Simulation summary

Task: estimate the ωB97M-V//PBE0-D3(BJ) result for the gas-phase reaction Mo(NEtMe)5 → MoH(NEtMe)4 + MeN=CHMe (remark: not checked against measurements).
Answer: ΔH‡ (298 K), one step 115.8 kJ/mol, one-step Gibbs energy of the transition state relative to the reactants at 298 K and 1 bar 122 kJ/mol, one-step Gibbs energy of the transition state relative to the reactants at 500 K and 1 bar 124 kJ/mol and one-step Gibbs energy of the transition state relative to the reactants at 700 K and 1 bar 126 kJ/mol

Q: What does PW6B95-D3(BJ)//ωB97X-D3(BJ) give for the gas-phase reaction WF6 + Si(OH)(OSiH3)3 → W(OSi(OSiH3)3)F5 + HF (second reactant: a molecular model of a lone silanol; surface modeled: silica) (remark: not checked against measurements)?
A: The ΔH‡(298 K) relative to separated reactants on the singlet surface is 43.1 kJ/mol.

Q: What does r2SCAN-D4//ωB97X-D3(BJ) give for the gas-phase reaction Si(CH3)2(N(CH3)2)2 + SiH(OSiH3)3 → SiH(CH3)2(N(CH3)2) + Si(OSiH3)3(N(CH3)2) (second reactant: a molecular model of a hydride; surface modeled: silica) (remark: not checked against measurements)?
A: The ΔH‡(298 K) relative to separated reactants on the singlet surface is 89.7 kJ/mol.

Task: estimate the ωB97M-V//PBE0-D3(BJ) result for the gas-phase reaction RuCl3 + SiH4 → RuHCl2 + SiH3Cl (remark: not checked against measurements; unsure, as CCSD(T) disagrees; the reactants first form a complex; oxidative addition wasn't searched).
Answer: HTS − ΣH(separated reactants) at 298 K, one step -14.5 kJ/mol, ΔG^‡ at 298 K, 1 bar for one step, referenced to isolated reactants 28 kJ/mol, ΔG^‡ at 500 K, 1 bar for one step, referenced to isolated reactants 57 kJ/mol and ΔG^‡ at 700 K, 1 bar for one step, referenced to isolated reactants 86 kJ/mol

Q: What does ωB97M(2)//PBE0-D3(BJ) give for the gas-phase reaction Zn(NEtMe)2 + NH3 → Zn(NH2)(NEtMe) + HNEtMe (remark: not checked against measurements; the barrier from the reactants' complex may be much higher)?
A: The HTS − ΣH(separated reactants) at 298 K, one step is 4.4 kJ/mol.

Task: estimate the PBE0-D3(BJ) result for the gas-phase reaction Hf(NiPr2)(OMe)3 → Hf(NHiPr)(OMe)3 + propene (remark: not checked against measurements).
Answer: ΔH‡ (298 K), one step 275.2 kJ/mol and one-step activation entropy at 298 K and 1 bar -1 J/(mol K)

Q: What does r2SCAN-D4//PBE0-D3(BJ) give for the gas-phase reaction AlH2(CH3CH(CH3)O) → AlH2(CH3) + CH3CHO (remark: the same calculation in ωB97M-V missed its lab check on main-group barriers; the saddle lies below the separated products)?
A: The enthalpy of activation at 298 K for a single step is 135.8 kJ/mol.

Task: estimate the ωB97M-V//ωB97X-D3(BJ) result for the gas-phase oxidative-addition pathway from RhCl(PF3) + H2O to RhH(OH)Cl(PF3) (remark: this method missed its lab check on activation energies).
Answer: enthalpy of activation at 298 K (triplet pathway, from separated reactants) 142.6 kJ/mol

Q: What does CCSD(T)//PBE0-D3(BJ) give for the gas-phase reaction Zn(OEt)2 + NH3 → Zn(NH2)(OEt) + EtOH (remark: not checked against measurements; the saddle lies below the separated products; the reactants first form a complex; the barrier from the reactants' complex may be much higher)?
A: The HTS − ΣH(separated reactants) at 298 K, one step is -11.4 kJ/mol.

Q: What does ωB97M(2)//PBE0-D3(BJ) give for the gas-phase reaction BH2(NHMe) → BH3 + HN=CH2 (remark: not checked against measurements; the saddle lies below the separated products)?
A: The ΔH‡ (298 K), one step is 240.1 kJ/mol.

Task: estimate the optB88-vdW//PBE0-D3(BJ) result for the gas-phase reaction Hdmap → CH3N(CH3)CH2CHCH2 + H2O (Hdmap: 1-dimethylamino-2-propanol) (remark: the same calculation in ωB97M-V missed its lab check on main-group barriers).
Answer: enthalpy of activation at 298 K for a single step 244.0 kJ/mol

Q: What does r2SCAN-D4//ωB97X-D3(BJ) give for the ligand-exchange pathway from NbF5 + SiH2Cl2 to NbClF4 + SiH2ClF in the gas phase (remark: not checked against measurements)?
A: The ΔH‡(298 K) relative to separated reactants on the singlet surface is 39.9 kJ/mol.

Q: What does CCSD(T)//PBE0-D3(BJ) give for the gas-phase reaction Mg(OiPr)2 → MgH(OiPr) + Me2CO (remark: not checked against measurements; the saddle lies below the separated products)?
A: The ΔH‡ (298 K), one step is 125.4 kJ/mol.

Task: estimate the ωB97M-V//ωB97X-D3(BJ) result for the gas-phase reaction HF + Si(OSiH3)3 → H + SiF(OSiH3)3 (second reactant: a molecular model of an E′ centre, which is a threefold Si with an unpaired electron; surface modeled: silica) (remark: not checked against measurements).
Answer: activation enthalpy at 298 K relative to the separated reactants on the doublet surface 44.3 kJ/mol

Q: What does ωB97M(2)//ωB97M-V give for the gas-phase reaction W(OtBu)6 → W(OH)(OtBu)5 + Me2C=CH2 (remark: not checked against measurements)?
A: The ΔH‡ (298 K), one step is 193.1 kJ/mol.

Q: What does ωB97M(2)//PBE0-D3(BJ) give for the gas-phase reaction Ni(EtCp)2 + NH3 → Ni(EtCp)(NH2) + EtCpH (remark: not checked against measurements; the barrier from the reactants' complex may be much higher)?
A: The HTS − ΣH(separated reactants) at 298 K, one step is 159.1 kJ/mol.

Q: What does PBE0-D3(BJ)//ωB97X-D3(BJ) give for the gas-phase reaction Al(CH3CH(CH3)O)(CH3)2 + Si(CH3)(OSiH3)3 → Al(CH3)3 + Si(OSiH3)3(OCH(CH3)2) (second reactant: a molecular model of a methyl; surface modeled: a low-k organosilicate) (remark: not checked against measurements; another of the model's groups binds in the highest saddle, which may lie too low)?
A: The ΔH‡(298 K) relative to separated reactants on the singlet surface is 43.5 kJ/mol.

Q: What does PW6B95-D3(BJ)//ωB97X-D3(BJ) give for the gas-phase reaction H2O + Si(OCH3)(OSiH3)3 → CH3OH + Si(OH)(OSiH3)3 (second reactant: a molecular model of a methoxy group; surface modeled: silica) (remark: not checked against measurements)?
A: The ΔH‡(298 K) relative to separated reactants on the singlet surface is 79.8 kJ/mol.

Q: What does PW6B95-D3(BJ)//ωB97X-D3(BJ) give for the gas-phase protolysis BCl3 + CH3CH(CH3)OH → BCl2OCH(CH3)2 + HCl (remark: the same calculation in ωB97M-V missed its lab check on activation energies)?
A: The ΔH‡(298 K) relative to separated reactants on the singlet surface is 17.4 kJ/mol.

Task: estimate the r2SCAN-D4//PBE0-D3(BJ) result for the gas-phase reaction TaCl4(NEtMe) → TaHCl4 + MeN=CHMe (remark: not checked against measurements; the saddle lies below the separated products).
Answer: ΔH‡ (298 K), one step 152.3 kJ/mol

Q: What does r2SCAN-D4//ωB97X-D3(BJ) give for the gas-phase reaction Ru(EtCp)(dmpd) + C6H5OH → Ru(OC6H5)(EtCp) + Hdmpd (second reactant: a molecular model of a phenolic hydroxyl; surface modeled: an oxidised carbon mask, or a resist; Hdmpd: 2,4-dimethyl-1,3-pentadiene, dmpd: 2,4-dimethylpentadienyl) (remark: not checked against measurements; the saddle lies below the separated products; part of the path wasn't followed, so the barrier may be higher)?
A: The ΔH‡(298 K) relative to separated reactants on the singlet surface is 41.6 kJ/mol.

Task: estimate the r2SCAN-D4//PBE0-D3(BJ) result for the gas-phase reaction SbH3 + H2O → SbH2(OH) + H2 (remark: not checked against measurements; the barrier from the reactants' complex may be much higher).
Answer: HTS − ΣH(separated reactants) at 298 K, one step 150.5 kJ/mol

Task: estimate the PBE0-D3(BJ) result for the gas-phase reaction WF6 + NH3 → WF5(NH2) + HF (remark: not checked against measurements; the barrier from the reactants' complex may be much higher).
Answer: HTS − ΣH(separated reactants) at 298 K, one step 84.2 kJ/mol and activation entropy at 298 K and 1 bar for a single step, relative to separated reactants -141 J/(mol K)

Q: What does r2SCAN-D4//PBE0-D3(BJ) give for the gas-phase reaction RuF6 + NH3 → RuF5(NH2) + HF (remark: not checked against measurements; the functionals disagree widely; the reactants first form a complex; the barrier from the reactants' complex may be much higher)?
A: The HTS − ΣH(separated reactants) at 298 K, one step is 24.4 kJ/mol.

Task: estimate the ωB97M-V//PBE0-D3(BJ) result for the gas-phase reaction ZrCp2Me2 + NH3 → ZrCpMe2(NH2) + CpH (remark: not checked against measurements; the barrier from the reactants' complex may be much higher).
Answer: HTS − ΣH(separated reactants) at 298 K, one step 154.2 kJ/mol, ΔG^‡ at 298 K, 1 bar for one step, referenced to isolated reactants 196 kJ/mol, ΔG^‡ at 500 K, 1 bar for one step, referenced to isolated reactants 225 kJ/mol and ΔG^‡ at 700 K, 1 bar for one step, referenced to isolated reactants 255 kJ/mol

Q: What does r2SCAN+rVV10//PBE0-D3(BJ) give for the gas-phase reaction AlH2(CH3) → AlH + CH4 (remark: the same calculation in ωB97M-V missed its lab check on main-group barriers)?
A: The enthalpy of activation at 298 K for a single step is 286.1 kJ/mol.

Task: estimate the PBE0-D3(BJ) result for the gas-phase reaction HfCp2Me2 + H2O → HfCp2Me(OH) + CH4 (remark: not checked against measurements; the barrier from the reactants' complex may be much higher).
Answer: HTS − ΣH(separated reactants) at 298 K, one step 33.2 kJ/mol and activation entropy at 298 K and 1 bar for a single step, relative to separated reactants -168 J/(mol K)

Q: What does ωB97M(2)//PBE0-D3(BJ) give for the gas-phase reaction Al(dmap)3 + H2O → Al(OH)(dmap)2 + Hdmap (dmap: 1-dimethylamino-2-propoxo) (remark: not checked against measurements; the barrier from the reactants' complex may be much higher)?
A: The HTS − ΣH(separated reactants) at 298 K, one step is 25.9 kJ/mol.

Task: estimate the ωB97M(2)//PBE0-D3(BJ) result for the gas-phase reaction AlMe2(tBu) → AlHMe2 + Me2C=CH2 (remark: the same calculation in ωB97M-V missed its lab check).
Answer: ΔH‡ (298 K), one step 132.0 kJ/mol

Q: What does ωB97M(2)//PBE0-D3(BJ) give for the gas-phase reaction TiHCl3 → TiCl2 + HCl (remark: not checked against measurements; the products need a change of spin)?
A: The ΔH‡ (298 K), one step is 228.4 kJ/mol.

Task: estimate the r2SCAN-D4//ωB97X-D3(BJ) result for the gas-phase reaction HF + cyclo[OSiH2OSiH2] → HOSiH2OSiH2F (second reactant: a molecular model of a siloxane ring of two Si; surface modeled: silica) (remark: not checked against measurements).
Answer: ΔH‡(298 K) relative to separated reactants on the singlet surface 14.6 kJ/mol

Task: estimate the PBE0-D3(BJ)//ωB97X-D3(BJ) result for the gas-phase reaction CH3CH2OH + Si(OCH3)(OSiH3)3 → Si(OH)(OSiH3)3 + CH3CH2OCH3 (second reactant: a molecular model of a methoxy group; surface modeled: silica) (remark: not checked against measurements).
Answer: ΔH‡(298 K) relative to separated reactants on the singlet surface 264.3 kJ/mol